Computed values

## trigonal C₂SiTa [P3m1]
PET-MAD-S 1.6 (machine-learned potential) results
compression modulus: 207 GPa